DFT results

DFT (r2SCAN) predicts that Pr6N3S4Br(101) [Pnma, No. 62] (Pr-terminated, with Pr2NS2Br beneath) has a vacuum work function of 3.9 eV. DFT (r2SCAN) gives MnIr4(110) [I4/m, No. 87] (Ir-terminated, with Ir and Ir beneath) a vacuum work function of 4.9 eV. DFT (r2SCAN) predicts that GaV2O5(010) [P-1, No. 2] (terminated by 2 O, with 2 O and 2 Ga beneath) has a vacuum work function of 6.1 eV. DFT (r2SCAN) predicts that Cu2SiSe3(001) [Cc, No. 9] (terminated by half a layer of Se, with 2 Se beneath) has a vacuum work function of 5.7 eV. DFT (r2SCAN) predicts that CsCl-type GdCd(100) (Cd-terminated, with Gd beneath) has a vacuum work function of 3.8 eV. DFT (r2SCAN) gives TiRhPtIn(001) [I-4m2, No. 119] (terminated by half a layer of RhPt, with TiIn beneath) a vacuum work function of 4.2 eV. DFT (r2SCAN) gives the (0001) surface of PtPb [P63/mmc] (ending in Pt over Pb) a vacuum work function of 4.7 eV. DFT (r2SCAN) predicts that MnAl6(001) [Cmcm, No. 63] (Al-terminated, with MnAl2 beneath) has a vacuum work function of 4.4 eV. DFT (r2SCAN) gives CoNiAl2(001) [P4/mmm, No. 123] (Ni-terminated, with Al beneath) a vacuum work function of 4.3 eV. DFT (r2SCAN) gives ErIrSi(100) [Pnma, No. 62] (terminated by half a layer of Er, with Ir beneath) a vacuum work function of 2.6 eV. DFT (r2SCAN) predicts that Mg3Cr2Al18(100) [Fd-3m, No. 227] (terminated by 2 Al, with 4 Al beneath) has a vacuum work function of 4.3 eV. DFT (r2SCAN) predicts that Zr2Ni2GaBi(001) [I-42d, No. 122] (terminated by half a layer of Ni, with Zr beneath) has a vacuum work function of 3.8 eV. DFT (r2SCAN) gives the (100) surface of MnCoSb [Fm-3m] (ending in Sb over Mn4Sb2 and 4 Co) a vacuum work function of 4.1 eV. r2SCAN+rVV10 gives La4SiAs2(110) [I-42d, No. 122] (LaAs-terminated, with 2 La beneath) a vacuum work function of 2.9 eV. DFT (r2SCAN) predicts that TmP5(10-1) [P2_1/m, No. 11] (terminated by 2 P, with TmP2 beneath) has a vacuum work function of 5.0 eV. DFT (r2SCAN) gives Fe2CuGe2(100) [Pmma, No. 51] (FeCu-terminated, with FeGe2 beneath) a vacuum work function of 3.8 eV. DFT (r2SCAN) predicts that pyrochlore Ca2Ir2O7(111) (terminated by 3 O, with CaIr3 beneath) has a vacuum work function of 4.0 eV. DFT (r2SCAN) gives the (110) surface of Cu3AsSe3S [Cm] (ending in Cu over Se and Cu) a vacuum work function of 4.5 eV. DFT (r2SCAN) gives the (211) surface of Ho5Mg24 [I-43m] (ending in 2 Mg over Ho2Mg2) a vacuum work function of 3.4 eV. DFT (r2SCAN) predicts that Ca3YV4O12(010) [Pm, No. 6] (terminated by 2 O, with 2 V beneath) has a vacuum work function of 4.0 eV. DFT (r2SCAN) predicts that WC-type NbN(10-10) (Nb-terminated, with N beneath) has a vacuum work function of 5.3 eV. As measured, NbN (phase not stated) has a work function of 3.92 eV. DFT (r2SCAN) predicts that L12-ordered Fe3Pt(100) (FePt-terminated, with 2 Fe beneath) has a vacuum work function of 4.6 eV. DFT (r2SCAN) predicts that La3AlC(111) [Pm-3m, No. 221] (terminated by half a layer of C, with La3Al beneath) has a vacuum work function of 2.8 eV. DFT (r2SCAN) gives SrPdAgGe2(001) [I-4m2, No. 119] (Ge-terminated, with PdAg beneath) a vacuum work function of 4.5 eV.